First-principles data

ordered MoS$_{0.5}$Te$_{1.5}$ [P-3m1], -0.75% biaxial strain in the (0001) plane by rev-vdW-DF2 -> strain normal to the (0001) plane 0.332 %